Computed values

We ran r²SCAN on LaPa₃O₉ (P3m1, no. 156) and found that its formation energy per atom is -3.89 eV atom⁻¹.